Q: What does DFT-PBE give for ScAlPb₄Nb₂O₁₂ in Amm2, no. 38 (remark: doubtful: the cell and its end members may not have kept one structure)?
A: The ΔH_mix relative to ScPb₂NbO₆ (Pmm2) and AlPb₂NbO₆ (Pmm2) is -6.641 meV atom⁻¹.